Relaxed structures from a DFT study of Mo substituting for Al at the Σ9 (221)[1-10] symmetric tilt grain boundary in CsCl-type NiAl

They can include metastable forms and reference structures, such as a clean host or a free molecule. Learned potentials proposed many of the starting structures, and made any amorphous part.

A bicrystal and its third vector (Al83MoNi84), relaxed in r2SCAN:
168
Lattice="6.075 6.0749 -0.008 -6.075 6.0749 -0.008 0 -0.0366 27.699" pbc="T T T"
Al -4.056 4.298 0.32
Al -0.003 4.296 0.318
Al 4.051 4.298 0.312
Ni -0.003 2.114 1.3
Ni -4.052 6.527 1.334
Ni -0.003 6.525 1.338
Ni 4.047 6.527 1.342
Ni -2.029 8.19 1.275
Ni 2.024 8.19 1.283
Al -2.027 5.607 2.294
Al 2.022 5.607 2.286
Al -0.003 11.683 2.293
Al -2.029 2.755 2.748
Al 2.024 2.755 2.74
Ni -4.055 4.222 2.748
Ni -0.003 4.221 2.746
Ni 4.05 4.222 2.74
Al -0.003 8.828 2.733
Ni -0.003 1.618 3.687
Ni -2.023 7.689 3.656
Ni 2.018 7.689 3.664
Al -4.051 6.285 4
Al -0.003 6.282 4.009
Al 4.046 6.285 4.008
Ni -2.03 4.832 4.54
Ni 2.025 4.832 4.532
Ni -0.003 10.914 4.549
Al -2.026 9.622 5.033
Al 2.021 9.622 5.041
Al -0.003 3.554 5.05
Ni -2.023 2.197 5.449
Ni 2.018 2.197 5.441
Ni -0.002 8.264 5.439
Al -2.03 6.899 5.942
Al 2.025 6.899 5.95
Al -0.002 0.832 5.972
Ni -4.057 5.566 6.424
Ni -0.002 5.566 6.432
Ni 4.053 5.566 6.416
Al -2.027 4.219 6.923
Al 2.022 4.219 6.915
Al -0.002 10.269 6.937
Ni -0.002 2.882 7.421
Ni -2.046 8.918 7.376
Ni 2.041 8.918 7.384
Al -4.059 7.597 7.83
Al -0.002 7.606 7.844
Al 4.054 7.597 7.838
Ni -2.037 6.244 8.35
Ni -0.002 0.152 8.367
Ni 2.033 6.244 8.358
Al -4.054 4.872 8.803
Al -0.002 4.93 8.834
Al 4.05 4.872 8.795
Ni -2.009 3.576 9.305
Ni 2.004 3.576 9.297
Ni -0.002 9.628 9.38
Al -0.002 2.149 9.779
Al -2.023 8.238 9.774
Al 2.018 8.238 9.782
Ni -4.052 6.882 10.132
Ni 4.047 6.882 10.141
Ni -0.002 6.994 10.19
Al 1.995 5.613 10.848
Al -0.002 11.68 10.829
Al -1.999 5.613 10.856
Ni -4 4.115 11.121
Ni -0.002 4.112 11.134
Ni 3.996 4.115 11.113
Al -1.998 2.803 11.646
Al 1.993 2.803 11.638
Mo -0.002 9.052 11.903
Ni -0.002 1.662 12.297
Ni -2.072 7.746 12.274
Ni 2.067 7.746 12.282
Ni -4.052 6.141 12.436
Ni 4.048 6.141 12.444
Ni -0.002 6.235 12.444
Al -0.002 3.763 13.583
Al -2.019 5.687 13.601
Al 2.014 5.687 13.593
Al -2.076 9.821 13.612
Al 2.072 9.821 13.62
Al -0.002 11.71 13.558
Al -4.098 7.794 14.146
Al -0.002 7.765 14.225
Al 4.094 7.794 14.154
Ni -2.025 3.907 15.127
Ni 2.021 3.907 15.119
Ni -0.002 9.964 15.082
Ni -4.049 5.579 15.196
Ni -0.002 5.554 15.219
Ni 4.044 5.579 15.188
Al -0.002 0.425 16.114
Al -2.028 6.503 16.122
Al 2.023 6.503 16.13
Al -0.002 3.268 16.597
Ni -4.055 7.88 16.571
Ni -0.002 7.878 16.604
Ni 4.05 7.88 16.579
Al -2.03 9.346 16.582
Al 2.026 9.346 16.59
Ni -2.022 4.42 17.505
Ni 2.017 4.42 17.496
Ni -0.002 10.492 17.466
Al 4.047 5.826 17.845
Al -4.051 5.826 17.853
Al -0.002 5.823 17.869
Ni -0.002 1.198 18.376
Ni -2.024 7.281 18.369
Ni 2.019 7.281 18.377
Al -2.027 2.49 18.885
Al 2.022 2.49 18.877
Al -0.002 8.575 18.889
Ni -0.002 3.841 19.295
Ni -2.028 9.925 19.262
Ni 2.023 9.925 19.27
Al -2.026 5.208 19.802
Al 2.022 5.208 19.794
Al -0.002 11.279 19.782
Ni -4.052 6.543 20.236
Ni 4.047 6.543 20.244
Ni -0.002 6.546 20.257
Al -2.027 7.902 20.746
Al -0.003 1.82 20.761
Al 2.022 7.902 20.754
Ni -2.026 3.179 21.248
Ni 2.02 3.179 21.24
Ni -0.003 9.26 21.248
Al -4.051 4.518 21.686
Al -0.003 4.516 21.691
Al 4.046 4.518 21.678
Ni -2.027 5.874 22.211
Ni 2.022 5.874 22.203
Ni -0.003 11.946 22.201
Al -4.053 7.222 22.621
Al -0.003 7.224 22.634
Al 4.047 7.222 22.629
Ni -2.029 8.541 23.134
Ni 2.024 8.541 23.142
Ni -0.003 2.46 23.152
Al -2.027 3.882 23.624
Al 2.021 3.882 23.616
Al -0.003 9.958 23.62
Ni -4.051 5.235 24.007
Ni -0.003 5.234 24.008
Ni 4.046 5.235 23.999
Al -0.003 0.425 24.728
Al -2.027 6.502 24.71
Al 2.022 6.502 24.718
Ni -4.052 7.969 24.925
Ni -0.003 7.971 24.936
Ni 4.047 7.969 24.933
Al -0.003 3.202 25.492
Al -2.028 9.278 25.476
Al 2.022 9.278 25.484
Ni -2.028 4.298 26.145
Ni 2.023 4.298 26.137
Ni -0.003 10.373 26.141
Ni -4.053 5.901 26.318
Ni -0.003 5.9 26.317
Ni 4.047 5.901 26.31
Al -2.028 2.201 27.428
Al 2.023 2.201 27.42
Al -0.003 8.276 27.42
Al -0.003 0.261 27.473
Al -2.027 6.335 27.453
Al 2.022 6.335 27.461
